Simulation summary

Calculations on Ba1 Nb4 O15 Pb2 Sr2 (P3m1) with r²SCAN (remark: doubtful: the cell and its end members may not have kept one structure) yield an energy of mixing from Ba3Pb2Nb4O15 and Sr3Pb2Nb4O15 in the P3m1 structure of -3.722 meV/atom.
Calculations on Ba2 Nb4 O15 Pb2 Sr1 (P3m1) with AM05 (remark: doubtful: it includes the strain energy of another functional's geometry) yield an energy of mixing from Ba3Pb2Nb4O15 and Sr3Pb2Nb4O15 in the P3m1 structure of -0.467 meV/atom.